Computed values

Ti3SiC2 in P63/mmc, interstitial H, most stable site, H next to 2 Ti and 3 Si by r2SCAN → lowest of the three local vibrational mode energies of H (host atoms fixed) 43 meV, second-lowest of the three local vibrational mode energies of H (host atoms fixed) 43 meV, energy of the highest of the three local vibrational modes of H in a frozen host lattice 168 meV
HfB2 (hafnium diboride) in P6/mmm, no. 191, V_Hf–H complex, H next to 1 B by r2SCAN → lowest of the three local vibrational mode energies of H (host atoms fixed) 129 meV, second-lowest of the three local vibrational mode energies of H (host atoms fixed) 144 meV, energy of the highest of the three local vibrational modes of H in a frozen host lattice 183 meV